HgLiPS4 [I-4] by HSE06 → calculated band gap 3.4 eV